Simulation summary

r2SCAN predicts that BaMn₂Ru₄O₁₁ [P6₃mc] has a shear modulus of 72 GPa and a Young's modulus of 188 GPa.
r2SCAN+rVV10 gives double perovskite NaCa₂IO₆ a shear modulus of 54 GPa and a Young's modulus of 135 GPa.